Calculated properties

Q: What does HSEsol give for InPoRb(0 0 1) (space group Cmcm, no. 63) (d_slab = 8.3 Å) (remark: doubtful: this k-mesh is coarse for a metal)?
A: The ionisation energy is 3.78 eV.

Task: estimate the r²SCAN result for the (100) surface of Mg4MnSTe4 (space group I-4) (4.9 Å film).
Answer: ionisation energy 5.66 eV

Task: estimate the HSE result for the (100) surface of K3H2F (space group Immm) (5.8 Å film).
Answer: ionisation energy 4.06 eV

Q: What does rev-vdW-DF2 give for a sheet of MgSnSi2O6 (space group R3) (1 layer) (remark: doubtful)?
A: The ionisation energy is 4.97 eV.

Task: estimate the r²SCAN result for Ge4S2SeTe(11-20) (space group R3m, no. 160) (d_slab = 9.8 Å).
Answer: ionisation energy 5.10 eV

Q: What does WC give for the (010) surface of Ba3Cu2O5 (space group Immm) (6.1 Å film)?
A: The ionisation energy is 2.92 eV.

Q: What does MS1 give for BiBr6CdCs(11-20) (space group P312, no. 149) (d_slab = 14.5 Å)?
A: The ionisation energy is 7.03 eV.

Q: What does HSEsol give for the (11-20) surface of In2Ga3AsSb4 (space group R3m) (4.4 Å film)?
A: The ionisation energy is 5.31 eV.

Q: What does GGA-PBEsol give for Al2As4Ga3P(0 1 0) (space group Cm, no. 8) (d_slab = 4.0 Å)?
A: The ionisation energy is 5.47 eV.

Q: What does optB86b-vdW give for a sheet of S3TeW2 (space group Cm, no. 8) (2-layer stack) (remark: doubtful)?
A: The ionisation energy is 5.91 eV.

Q: What does AM05 give for Pb5S4Se(1 1 0) (space group I4/m, no. 87) (d_slab = 13.3 Å)?
A: The ionisation energy is 4.53 eV.

Task: estimate the GGA-PBEsol result for Ag2BiSbSe4(1 1 0) (space group Imma, no. 74) (d_slab = 5.7 Å).
Answer: ionisation energy 4.55 eV

Q: What does LDA give for Ga2InP2Sb(0 1 0) (space group Imm2, no. 44) (d_slab = 8.2 Å)?
A: The ionisation energy is 4.55 eV.

Q: What does r2SCAN+rVV10 give for a sheet of MnIrCl6 (space group C2) (2 layers)?
A: The ionisation energy is 6.62 eV.

Task: estimate the vdW-DF-cx result for hexagonal BaBr2(10-10) (space group P-62m, no. 189) (d_slab = 21.9 Å).
Answer: ionisation energy 6.59 eV

Q: What does HSE12 give for monoclinic HfO2(1 1 0) (space group P21/c, no. 14) (d_slab = 10.8 Å)?
A: The ionisation energy is 7.15 eV.

Task: estimate the HISS result for a sheet of GeSSnTe (space group Pm, no. 6) (2-layer stack) (remark: doubtful).
Answer: ionisation energy 5.30 eV

Q: What does MS0 give for a sheet of AuI (space group C2/m) (1 layer)?
A: The ionisation energy is 5.01 eV.

Task: estimate the HSE result for CNaNpO5(1 0 0) (space group Pmn21, no. 31) (d_slab = 4.9 Å).
Answer: ionisation energy 5.60 eV

Task: estimate the HSE result for the (110) surface of CdSn4Te5 (space group I4/mmm) (9.4 Å film).
Answer: ionisation energy 4.16 eV

Q: What does r2SCAN+D3(BJ) give for a sheet of Mo3S2Se3Te (space group Cm, no. 8) (layer number N = 1) (remark: doubtful)?
A: The ionisation energy is 5.21 eV.

Q: What does r²SCAN give for tetragonal AlH4Na(1 0 1) (d_slab = 13.5 Å)?
A: The ionisation energy is 5.93 eV.

Task: estimate the GGA-PBEsol result for a neutral Te vacancy (site 2 of 5) in a sheet of BiSb3SeTe5 (20-atom cell) (remark: doubtful).
Answer: ionisation energy 4.49 eV

Q: What does r2SCAN+D3(BJ)+SOC give for the (010) surface of CsSnFBr2 (space group P21/m) (10.9 Å film)?
A: The ionisation energy is 5.13 eV.